DFT results

compound, space group, case, theory, remark, result
ScNi5Al4, P4/mmm, -, DFT-PBEsol, -, elastic constant C33 218.7 GPa; elastic constant C44 99.95 GPa; Poisson's ratio (Hill average) 0.328
Ti4AgZn intermetallic, -, "(110) slab, ~8 Å thick, outermost Ag replaced by Li", HSEsol, "doubtful: the cells may be in different spin or electronic states, so their differences needn't come from the stated change", work function 3.9 eV
Cd3TeSe2, C2, -, MACE-MPA-0 (machine-learned potential), -, formation energy -0.5 eV/atom
Ta2Nb5V5 intermetallic, P2/m, -, DFT (r2SCAN), -, formation energy 0.1 eV/atom
Sc2RuNi intermetallic, P4/mmm, -, BEEF-vdW, -, density of states within about 0.2 eV of the Fermi level 0.429 states/eV per atom
SrIrO4, C2/c, -, DFT (LDA), doubtful: it includes the strain energy of another functional's geometry, formation energy -1.8 eV/atom
TiRh6Al5 intermetallic, Cmmm, "(010) surface, 6.3 Å slab", DFT (LDA), doubtful: it includes the strain energy of another functional's geometry, surface energy 2.1 J/m2
Cu4Al4TeSe3S4, P1, -, PET-MAD-S 1.6+D3(BJ) (machine-learned potential), -, formation energy -0.8 eV/atom
Sc4PdNi3 intermetallic, R-3m, "(10-10) surface, 5.2 Å slab", DFT (r2SCAN), -, density of states within about 0.2 eV of the Fermi level 0.698 states/eV per atom
Tl2PdCl3Br, Amm2, "lead replacing thallium, on 1 of 8 sublattice sites", DFT-PBEsol, -, substitution energy 0.1 eV
InGeI3, Cmcm, "neutral vacancy on the indium sublattice, 30-atom simulation cell", DFT (r2SCAN), -, mean outward shift of the defect site's first shell of neighbours -0.039 Å; largest shift of a host atom 0.243 Å
Cs3LaI6 (cesium lanthanum iodide), P4_2/m, -, r²SCANh, -, calculated widest gap near the Fermi level 4.431 eV; calculated gap between filled and empty levels 4.431 eV
Hf4NbC5 (hafnium niobium carbide), I4/m, -, DFT-PBEsol, -, formation energy -0.9 eV/atom
Cd2Zn4S3Te3, P3m1, -, DFT (r2SCAN), -, lattice constant a 4.171 Å; lattice constant c 20.64 Å
scheelite RbReO4, -, "(001) surface, 16.2 Å slab", DFT (r2SCAN), -, electron affinity 3.1 eV
MnCO3, P2/c, "(001) surface, 11.6 Å slab", DFT (r2SCAN), not the ground state, calculated band gap 3.1 eV